Calculated properties

Calculations on the etch step F2(g) → F (on 1 O) + F (on 2 Zn) (F2 breaking its F-F bond) on unterminated a-InGaZnO4 slab (1.16 nm² surface cell) with HSE06-D3(BJ)//r2SCAN+rVV10 (remark: a lower product lies off this path; one patch of a glass that a learned potential made) yield a calculated gap of the thin slab with its surface states (with the products adsorbed) of 2.90 eV. With HSE06-D3(BJ)//r2SCAN+rVV10, we obtain for the etch step (*Ge)(*GeF)(*Si)SiF → the surface without it + SiF2(g) (SiF2 leaving, with its neighbour's F; once the site has reacted with 1 F2) on bare Si0.5Ge0.5(100), with buckled dimers (p(2×2)) (1.22 nm² cell) (remark: its k-points omit Γ, so the gap may be too wide; one random arrangement of the alloy) a calculated gap of the thin slab with its surface states (before the step) of 1.04 eV, a highest occupied level of the slab (before the step, relative to vacuum) of -5.91 eV and a lowest unoccupied level of the slab (before the step, relative to vacuum) of -4.87 eV. Calculations on the etch step (*Si)2SiBr2 → the surface without it + SiBr2(g) (SiBr2 leaving; once the site has reacted with 1 HBr) on Si(100)-(2×1):H with one H per dimer atom (1.18 nm² surface cell) with HSE06-D3(BJ)//r2SCAN+rVV10 (remark: its k-points omit Γ, so the gap may be too wide; the saddle covers only part of the step) yield a calculated gap of the thin slab with its surface states (at the transition state) of 1.06 eV. With r2SCAN+rVV10, we obtain for the etch step (*O)2SiCl2 + HCl(g) → (*O)SiCl3 + *OH (HCl breaking the Si-O back bond) on low-quartz SiO2 (0001) surface covered with geminal silanols at 9.7 OH groups per nm² (1.44 nm² surface cell) a calculated gap of the thin slab with its surface states (before the step) of 6.25 eV and a calculated gap of the thin slab with its surface states (with the products adsorbed) of 6.16 eV.